Calculated properties

Crystal & Space group & Case & Functional & Remark & Highest zone-center phonon frequency [cm-1] \\
\hline
MnNa$_{3}$H$_{6}$ & R-3 & - & r²SCAN & without LO-TO splitting & 1788 \\
MgCs$_{2}$H$_{4}$ & I4/mmm & uniaxial ε_[100] = +1.6%, ε$_{⊥}$ = 0 & GGA-PBEsol & without LO-TO splitting & 1030 \\
BiRbSeTe & R3m & - & MACE-MPA-0 (machine-learned potential) & without LO-TO splitting & 156 \\
LaGaSe2 & P21 & - & HSE & without LO-TO splitting & 230 \\
ordered W$_{0.8}$Mo$_{0.2}$N & P-6m2 & - & MACE-MPA-0 (machine-learned potential) & without LO-TO splitting & 582 \\
LiAu$_{3}$La$_{4}$ & P4/mmm & - & PET-OMat-S (machine-learned potential) & without LO-TO splitting & 264 \\
GaClBrI & P2$_{1}$/m & - & rVV10 & without LO-TO splitting & 369 \\
ordered AlP$_{0.5}$Sb$_{0.5}$ & Pmc2$_{1}$ & - & r²SCAN & without LO-TO splitting & 422 \\
In2Al2As3Sb & R3m & +2% uniaxial strain along [1-100] & r²SCAN & without LO-TO splitting & 359 \\
HfAg$_{2}$LiNaS$_{4}$ & P-42m & under biaxial strain of -2% in the (001) plane & r²SCAN & without LO-TO splitting & 428 \\
NbSc$_{2}$SiO$_{7}$ & Cm & in the unit cell of Sc$_{2}$NbVO$_{7}$ & r²SCAN & without LO-TO splitting & 989 \\
Cd$_{4}$S$_{2}$SeTe & Amm2 & - & vdW-DF-C09 & without LO-TO splitting & 281 \\
GeSbSe3 & R-3 & +1% uniaxial strain along [1-100], other dimensions held & rVV10 & without LO-TO splitting & 294 \\
In$_{3}$ScSe$_{6}$ & R3 & - & r²SCAN & without LO-TO splitting & 227 \\
PbK$_{2}$GeBr$_{6}$ & R3 & at 6 GPa & LDA & without LO-TO splitting & 207 \\
MgSrSe$_{2}$ & R-3m & - & LDA & without LO-TO splitting & 260 \\
Pb$_{3}$S$_{2}$Se & C2/c & -2.4% (001) biaxial strain, out-of-plane dimension fixed & GGA-PBEsol & without LO-TO splitting & 223 \\
Pd$_{2}$AuLa & R3m & in the unit cell of LaAuCu$_{2}$ & r²SCAN & without LO-TO splitting & 237 \\
Ag2GeTe2S & Cmc21 & at 2 GPa & PET-OMat-S+D3(BJ) (machine-learned potential) & without LO-TO splitting & 335 \\
Al$_{4}$Ni & R-3m & - & HSE & without LO-TO splitting & 362 \\
Ni2GeO4 & Fd-3m & - & PBEsol0 & without LO-TO splitting & 790 \\
AlAg$_{2}$Ti & Fm-3m & - & HSE & without LO-TO splitting & 231 \\
Ga$_{2}$In$_{2}$S$_{3}$Se & Cm & under biaxial strain of +1% in the (100) plane & rVV10 & without LO-TO splitting & 305 \\
Sr$_{4}$BaN$_{2}$Te$_{2}$ & C2/m & - & MACE-MPA-0 (machine-learned potential) & without LO-TO splitting & 373 \\